compound; functional; Si-C distance in the transition state (breaking bond) [Å]; magnitude of the transition state's imaginary frequency (rigid slab) [cm-1]; net Bader charge on the adsorbate in the transition state [e]; zero-point correction to the forward barrier [eV]
the reaction Si(CH3)2(N(C(CH3)(NCH3))(CH3))* → Si(CH3)(N(C(CH3)(NCH3))(CH3))* + CH3* on Co(0001); rev-vdW-DF2; 2.33; 161; -0.06; -0.06